Calculated properties

At the PBEsol level, the (100) surface of NbP2 (C2/m) (7.7 Å film) shows a surface energy σ of 2.41 J m-2.